compound & case & theory & remark & +2/0 trap level above the valence band edge of 4H-SiC [eV] \\
\hline
an O vacancy with added H and F near the interface of nitrided SiO2 on the polar faces of 4H-SiC & 0.9 Å into the amorphous SiO2 from interface 1, the Si face, (0001), of 4H-SiC against nitrided SiO2 & r2SCAN & one site in one model; the same calculation in HSE06 missed its lab check & 0.22 \\